Calculated properties

Crystal	Symmetry	System	Theory	Remark	Result
clean Si(100)-p(2×2) with buckled dimers	-	C atom (bonded to 2 H, N and C; C-N 1.46 Å, C-C 1.53 Å; one of 2 alike) of intact adsorbed Zr(NEtMe)4, adsorbate coverage of 0.42 per nm²	HSE06 ΔSCF on r2SCAN+rVV10 geometries	not checked against measurements; partly dissociated, with a bond stretched by over 18%	core-level C 1s binding-energy shift (relative to C bonded to 2 H, N and C in gaseous Zr(NEtMe)4) -0.22 eV
Al2O3 on Ga-terminated GaAs(001)	-	O atom (bonded to 1 Al at 1.78 Å and 2 Ga at 1.87 to 2.08 Å; 2.1 Å from the defect's centre; 0.4 Å into the amorphous Al2O3 from the interface) at a Ga dangling bond (backed by two As and one O) (charge -1; 0.1 Å into the GaAs from the interface) in a stack	HSE06 ΔSCF	atoms' shifts narrowly missed their lab check; one small model of the interface	core-level O 1s binding-energy shift (relative to the same atom without the defect) -1.08 eV
process HCl + Sn(OH)(OSnOH) → SnCl(OH) + Sn(OH)₂ in the aqueous phase	-	1 M undissociated species in pure water, implicit solvent only	ωB97M-V/SMD//B3LYP-D4	checked against only a few measurements	Gibbs energy of reaction at 25 °C -80.0 kJ/mol; electronic energy of reaction -73.5 kJ/mol
hydroxylated hexagonal La₂O₃(0001) surface with 10.0 OH/nm²	-	reaction O-H* + O-Zr(C5H5)(NMe2)2* → (O)2Zr(C5H5)(NMe2)* + HNMe2 (later ligand exchange; following O-H* + ZrCp(NMe2)3 → O-Zr(C5H5)(NMe2)2* + HNMe2; the grafted Zr is bonded to one O and one OH of the surface), A = 1.20 nm² per surface cell	rev-vdW-DF2//r2SCAN+rVV10	r2SCAN+rVV10 missed its lab check on barriers; may be largely strain; other bonds change too	activation barrier (from the start of the path) 0.18 eV; reverse barrier (from the adsorbed products) 0.40 eV
a single Pt adatom on Ir(110)	-	-	transition-state theory on PBEsol	the same calculation in r2SCAN+rVV10 missed its lab check on barriers	rate per path of hopping in the easiest direction (25 °C) 5.2e-05 s⁻¹; rate per path of hopping in the easiest direction (100 °C) 0.11 s⁻¹; rate per path of hopping in the easiest direction (250 °C) 630 s⁻¹; rate per path of hopping in the easiest direction (400 °C) 77000 s⁻¹
amorphous In-Zn oxide (In:Zn = 5:1)	-	O atom (bonded to 2 In and 2 Zn; 2.85 Å from the defect) at interstitial H (charge -1; as H on metal; nearest metals In at 1.9 Å, In at 1.9 Å, In at 3.2 Å, In at 3.2 Å and In at 3.5 Å)	HSE06 on r2SCAN geometries	such values missed their lab check; a learned potential made the glass; usually not the lowest form at this charge; includes a lasting rearrangement of the glass	quadrupole coupling C_Q of ¹⁷O 1.89 MHz
a-In-Ga-O (cation ratio In:Ga = 3:1)	-	O atom (bonded to 3 In and 1 Ga; 2.61 Å from the defect) at an O vacancy with one H 3.6 Å away (charge -1; as H on metal; the missing O was bonded to 3 In and 1 Ga; the metals nearest to the vacant site are Ga at 1.3 Å, In at 1.7 Å, In at 2.6 Å, In at 2.6 Å and In at 3.7 Å)	r²SCAN	such values missed their lab check; a learned potential made the glass; metals trap two of the electrons, and in HSE06 such forms are almost never as stable as charge +1	quadrupole coupling C_Q of ¹⁷O 2.73 MHz; field-gradient asymmetry η 0.62
a-InGaZnO₄ cooled at a rate of 3 × 10¹² K/s	-	O atom (bonded to 1 In, 2 Ga and 1 Zn; 3.79 Å from the defect) at an O vacancy with one H 3.4 Å away (charge -1; as H on metal; the missing O was bonded to 2 Ga and 2 Zn; the metals nearest to the vacant site are Zn at 1.3 Å, Zn at 1.6 Å, Ga at 2.3 Å, In at 2.8 Å and Ga at 3.2 Å)	r²SCAN	not checked against measurements; a learned potential made the glass; it may ionize in a larger cell; metals trap two of the electrons, and in HSE06 such forms are almost never as stable as charge +1; without the cell's charged background, about 0.2 eV higher per unit of positive charge; with the core hole its sign may differ	initial-state O 1s binding-energy shift (relative to its element's mean in the defect-free film) 0.37 eV; initial-state O 1s binding-energy shift (relative to the same atom without the defect) 0.03 eV
Ni_2 cluster on β-Si₃N₄(101̄0) with 4.5 NH₂ and 4.5 NH groups per nm²	-	-	r2SCAN+rVV10	this method missed its lab check; reactions weren't searched for, so a lower one may exist	energy of a form that breaks surface bonds, relative to the lowest intact form -0.95 eV
In₂O₃ in the amorphous state	-	O atom (bonded to 4 In; 2.82 Å from the defect) at an O vacancy holding one H (charge +1; as H on metal; the missing O was bonded to 4 In; nearest metals In at 2.0 Å, In at 2.3 Å, In at 2.4 Å, In at 2.8 Å and In at 4.0 Å)	r²SCAN	such values missed their lab check; a learned potential made the glass	quadrupole coupling C_Q of ¹⁷O -2.29 MHz; field-gradient asymmetry η 0.40
wurtzite AlN	P63mc	Hf on Al's site next to a vacancy of Al, charge +1, spin 3/2, about Cs symmetry, nucleus: Al with 4 N at 1.87 to 1.88 Å, 1.88 Å from the atom with the most spin, mean of 2 alike	HSE06	the ground state is unsure; the isotropic part lacks core polarization	principal ²⁷Al hyperfine value (smallest in size) -9.01 MHz; principal ²⁷Al hyperfine value (middle in size) -9.98 MHz; principal ²⁷Al hyperfine value (largest in size) -10.2 MHz
amorphous 3:2:1 indium-gallium-zinc oxide	-	O atom (bonded to 3 In and 1 Ga; 2.34 Å from the defect) at interstitial H (charge -1; as H on metal; nearest metals In at 1.8 Å, In at 1.9 Å, In at 2.7 Å, In at 3.0 Å and Zn at 3.2 Å)	r²SCAN	not checked against measurements; a learned potential made the glass; usually not the lowest form at this charge; without the cell's charged background, about 0.2 eV higher per unit of positive charge; with the core hole its sign may differ	initial-state O 1s binding-energy shift (relative to its element's mean in the defect-free film) -0.31 eV; initial-state O 1s binding-energy shift (relative to the same atom without the defect) -0.24 eV
wurtzite GaN	-	Au at the Ga position (AuGa), +1 charge state, S = 3/2, near-C3v symmetry	PBEsol on HSE06 geometries	-	net spin on all the Au atoms 0.77 electrons; net spin on all the Ga atoms 0.09 electrons; net spin on all the N atoms 2.14 electrons
MoBr adsorbed on the Si-terminated (101̄1) surface of hexagonal MoSi₂	-	-	rev-vdW-DF2	-	net Bader charge on the adsorbate -0.10 e; work function change on adsorption (one adsorbate per 1.07 nm²) 0.14 eV; highest harmonic wavenumber of the adsorbate 317 cm-1
ZB GaAs	-	vacancy–N defect pair (VGa–NAs), lowest-energy configuration for each charge state	HSE06	it may have changed its form	change in formation energy at -2% biaxial strain in the (001) plane in the most favourable orientation (charge -2, Fermi level at the valence band top) -623 meV
a-Ga-Zn-O (cation ratio Ga:Zn = 2:1)	-	O atom (bonded to 3 Ga; 2.83 Å from the defect) at an O vacancy with one H 2.3 Å away (charge -1; as H on metal; the missing O was bonded to 2 Ga and 1 Zn; the metals nearest to the vacant site are Zn at 1.2 Å, Ga at 1.7 Å, Ga at 2.5 Å, Ga at 3.0 Å and Ga at 3.1 Å)	HSE06 on r2SCAN geometries	such values missed their lab check; a learned potential made the glass; metals trap two of the electrons	quadrupole coupling C_Q of ¹⁷O 6.81 MHz
gaseous TeH(NHtBu)	-	name: (tert-butylamido)hydridotellurium	CCSD(T)//ωB97X-D3(BJ)	not checked against measurements	vertical ionization energy 8.30 eV; adiabatic electron affinity (the anion is in loosely held pieces) 0.47 eV; anion vertical detachment energy (the anion is in loosely held pieces) 2.41 eV
Si-Br cleavage reaction between the HF₂⁻ anion and halogen-etched silicon in aqueous media (cluster model: Si(SiH₃)₃-Br)	-	plus 2 explicit H2O, etchant conc. 1 M, proceeding associatively	LC-ωPBE-D3(BJ)/SMD//B3LYP-D4	this method missed its lab check; no saddle was found, so a constrained structure stands in for it	Gibbs energy of the first transition state relative to the separated reactants (Si-F forms, 25 °C) 32.8 kJ/mol; Gibbs energy of the second transition state relative to the separated reactants (Si-Br breaks, 25 °C) -9.4 kJ/mol
bare (111)-oriented Rh	-	band of the in-plane vibration of H bonded to three Rh (the lower in wavenumber of 2 such; one mode per cell) at the reacting site before the step Me* + H* → CH4 (earlier: CH4 dissociates at a bond to H), in-plane cell area of 1.0 nm²	r2SCAN+rVV10	such values missed their lab check in r2SCAN+rVV10	harmonic wavenumber 757 cm-1; harmonic wavenumber with D in place of H 538 cm-1
luzonite Ga3AlAs4	P-43m	Sr on Al's site, an ordered alloy	r²SCAN	the spin is unsure; a lower state may be missing	unpaired electrons (charge 0) 1; unpaired electrons (charge -1) 0.0; local moment on the Sr atom (charge 0, in its PAW sphere) 0.05 μB
bare α-Al2O3(1-102)	-	ordered monolayer of the carboxylic acid C13H26O2 (R-COOH → RCOO* + H*, R = dodecyl, H* on a surface anion), 4.11 molecules per nm², 1 per cell	optB88-vdW on rev-vdW-DF2 geometries	not checked against measurements	reaction energy per molecule (from the uncoated surface and the gas, negative if favourable) -4.47 eV
hydroxylated monoclinic HfO2(-111), with 2.3 terminal OH and 2.3 bridging OH per nm²	-	surface Hf atom (bonded to 6 O, and to N of the adsorbate; 1.5 Å below the adsorbate-free surface's top heavy atom; one of 2 alike) beside intact adsorbed Al(NMe2)3, coverage 0.76 per nm²	HSE06 ΔSCF on r2SCAN+rVV10 geometries	its lab check passed, but had no case like this; less sure, as electrons probably drifted into a level that the hole pulls down; less sure for a transition metal in a compound	core-level Hf 4f7/2 binding-energy shift (relative to the substrate's own line) 0.09 eV
a-In-Zn-O (cation ratio In:Zn = 2:1)	-	O atom (neighbours Zn at 2.17 Å (which has 5 O), In at 2.27 Å (5 O), In at 2.28 Å (5 O), In at 2.30 Å (5 O), In at 2.31 Å (6 O); 2.33 Å from the defect) at an O vacancy (charge 0; the missing O was bonded to 3 In; nearest metals In at 1.7 Å, In at 2.3 Å, In at 2.5 Å, In at 3.0 Å and In at 3.2 Å), convolved with a 1 eV broadening function, energies calibrated on the observed peak of ZnO	r2SCAN with a full core hole	such values missed their lab check; a learned potential made the glass; the structure isn't a minimum in HSE06	onset of the O K-edge absorption (where the cross-section reaches 0.25 Mb) 531.41 eV; centroid of the O K-edge absorption (over 528 to 548 eV) 537.96 eV; peak energy of the O K-edge absorption (1st of 2 peaks) 533.5 eV; peak energy of the O K-edge absorption (2nd of 2 peaks) 541.7 eV
gas-phase dissociative ionization e⁻ + Se(OH)(OtBu) → Se(OH) + OtBu⁺ (rearranged) + 2 e⁻	-	-	r2SCAN-D4//ωB97X-D3(BJ)	not checked against measurements	thermochemical threshold energy at 0 K 8.30 eV